Simulation summary

Crystal, Symmetry, Method, Result
MnTiO4, P-42_1m, r²SCAN+U, largest atom-resolved magnetic moment 2.57 Bohr magnetons; net magnetization 0.00 T; ferromagnetic stabilization energy relative to the lowest competing magnetic order -8 meV per magnetic atom
Li2Mg30Zn8O39, Pmm2, DFT (r2SCAN), cell volume per atom 10 Å3/atom